DFT results

KRu8Sn4Sr2Ta3Ti (P4/mmm); r2SCAN+rVV10; Wulff-shape surface energy Σγ_hkl A_hkl/ΣA_hkl: 0.61 J/m^2; fractional area of the dominant set of symmetry-equivalent faces on the Wulff polyhedron: 76 %; flatness of the crystal's equilibrium form: 6.1; elongation of the crystal's equilibrium form: 1; degree of sphericity of the equilibrium crystal habit: 0.56; E_f of a 5 nm nanoparticle: -0.285 eV per atom
KSb4Ta30W4 (P4/mmm); r2SCAN+rVV10; Wulff-shape surface energy Σγ_hkl A_hkl/ΣA_hkl: 0.93 J/m^2; fractional area of the dominant set of symmetry-equivalent faces on the Wulff polyhedron: 74 %; flatness of the crystal's equilibrium form: 5.12; elongation of the crystal's equilibrium form: 1; degree of sphericity of the equilibrium crystal habit: 0.60; E_f of a 5 nm nanoparticle: 0.157 eV per atom
K2O3Si (Cmce); r2SCAN; Wulff-shape surface energy Σγ_hkl A_hkl/ΣA_hkl: 0.36 J/m^2; fractional area of the dominant set of symmetry-equivalent faces on the Wulff polyhedron: 50 %; flatness of the crystal's equilibrium form: 1.36; elongation of the crystal's equilibrium form: 2.31; degree of sphericity of the equilibrium crystal habit: 0.74; E_f of a 5 nm nanoparticle: -2.482 eV per atom
Ge8LiN10Te4Zr30 (P2/m); r2SCAN; Wulff-shape surface energy Σγ_hkl A_hkl/ΣA_hkl: 0.39 J/m^2; fractional area of the dominant set of symmetry-equivalent faces on the Wulff polyhedron: 85 %; flatness of the crystal's equilibrium form: 10.52; elongation of the crystal's equilibrium form: 1.01; degree of sphericity of the equilibrium crystal habit: 0.43
BiPt6Sn (Cmcm); r2SCAN; Wulff-shape surface energy Σγ_hkl A_hkl/ΣA_hkl: 0.91 J/m^2; fractional area of the dominant set of symmetry-equivalent faces on the Wulff polyhedron: 42 %; flatness of the crystal's equilibrium form: 2.07; elongation of the crystal's equilibrium form: 1.06; degree of sphericity of the equilibrium crystal habit: 0.85; E_f of a 5 nm nanoparticle: -0.058 eV per atom
Cu3Ni12RbTe2Zn7 (P4/mmm); r2SCAN; Wulff-shape surface energy Σγ_hkl A_hkl/ΣA_hkl: 0.65 J/m^2; fractional area of the dominant set of symmetry-equivalent faces on the Wulff polyhedron: 69 %; flatness of the crystal's equilibrium form: 4.18; elongation of the crystal's equilibrium form: 1; E_f of a 5 nm nanoparticle: -0.119 eV per atom
Th2SnO5 (P21/m); r2SCAN; Wulff-shape surface energy Σγ_hkl A_hkl/ΣA_hkl: 0.55 J/m^2; fractional area of the dominant set of symmetry-equivalent faces on the Wulff polyhedron: 55 %; flatness of the crystal's equilibrium form: 2.24; elongation of the crystal's equilibrium form: 1.1; degree of sphericity of the equilibrium crystal habit: 0.76; E_f of a 5 nm nanoparticle: -3.369 eV per atom
S5SrZn4 (P2_13); r2SCAN+rVV10; Wulff-shape surface energy Σγ_hkl A_hkl/ΣA_hkl: 0.67 J/m^2; flatness of the crystal's equilibrium form: 1; elongation of the crystal's equilibrium form: 1; degree of sphericity of the equilibrium crystal habit: 0.98; E_f of a 5 nm nanoparticle: -1.083 eV per atom
Ti2V5W5Cd6 (P4mm); r2SCAN; Wulff-shape surface energy Σγ_hkl A_hkl/ΣA_hkl: 1.21 J/m^2; fractional area of the dominant set of symmetry-equivalent faces on the Wulff polyhedron: 59 %; flatness of the crystal's equilibrium form: 2.86; elongation of the crystal's equilibrium form: 1; degree of sphericity of the equilibrium crystal habit: 0.76; E_f of a 5 nm nanoparticle: 0.168 eV per atom
Al14Mn12Pb3 (P4/mmm); r2SCAN; Wulff-shape surface energy Σγ_hkl A_hkl/ΣA_hkl: 0.70 J/m^2; fractional area of the dominant set of symmetry-equivalent faces on the Wulff polyhedron: 67 %; flatness of the crystal's equilibrium form: 4.14; elongation of the crystal's equilibrium form: 1
YFe11Ga (P4/nmm); r2SCAN; Wulff-shape surface energy Σγ_hkl A_hkl/ΣA_hkl: 1.39 J/m^2; fractional area of the dominant set of symmetry-equivalent faces on the Wulff polyhedron: 54 %; flatness of the crystal's equilibrium form: 2.29; elongation of the crystal's equilibrium form: 1; degree of sphericity of the equilibrium crystal habit: 0.80; E_f of a 5 nm nanoparticle: 0.104 eV per atom
Ba5KNb8O26Rb (P4/mmm); r2SCAN; Wulff-shape surface energy Σγ_hkl A_hkl/ΣA_hkl: 0.30 J/m^2; fractional area of the dominant set of symmetry-equivalent faces on the Wulff polyhedron: 77 %; flatness of the crystal's equilibrium form: 6.02; elongation of the crystal's equilibrium form: 1; degree of sphericity of the equilibrium crystal habit: 0.56; E_f of a 5 nm nanoparticle: -2.967 eV per atom
Hf2Ta5Ge2C6 (P-3m1); r2SCAN+rVV10; Wulff-shape surface energy Σγ_hkl A_hkl/ΣA_hkl: 1.72 J/m^2; fractional area of the dominant set of symmetry-equivalent faces on the Wulff polyhedron: 51 %; flatness of the crystal's equilibrium form: 2.19; elongation of the crystal's equilibrium form: 1; degree of sphericity of the equilibrium crystal habit: 0.78; E_f of a 5 nm nanoparticle: -0.522 eV per atom
cubic F6KSb; r2SCAN; Wulff-shape surface energy Σγ_hkl A_hkl/ΣA_hkl: 0.15 J/m^2; flatness of the crystal's equilibrium form: 1; elongation of the crystal's equilibrium form: 1; degree of sphericity of the equilibrium crystal habit: 0.90; E_f of a 5 nm nanoparticle: -2.755 eV per atom
OZr4 (P6_3/mmc), face: (0 0 1); r2SCAN; Wulff-shape surface energy Σγ_hkl A_hkl/ΣA_hkl: 1.73 J/m^2; flatness of the crystal's equilibrium form: 1; elongation of the crystal's equilibrium form: 1.01; degree of sphericity of the equilibrium crystal habit: 0.96; E_f of a 5 nm nanoparticle: -0.882 eV per atom; {0001} Wulff area fraction: 10 %
MoScW2 (P4/nmm); r2SCAN; Wulff-shape surface energy Σγ_hkl A_hkl/ΣA_hkl: 1.55 J/m^2; fractional area of the dominant set of symmetry-equivalent faces on the Wulff polyhedron: 59 %; flatness of the crystal's equilibrium form: 2.9; elongation of the crystal's equilibrium form: 1; degree of sphericity of the equilibrium crystal habit: 0.75; E_f of a 5 nm nanoparticle: 0.297 eV per atom